First-principles data

Calculations on V5CAs3 (P63/mcm) with DFT (r2SCAN) yield a formation energy from the elements of -0.51 eV per atom.
With DFT (r2SCAN), we obtain for Ag2ZnSiSe3S(010) (Cm) a r2SCAN molecular adsorption energy of CH4 of -0.12 eV.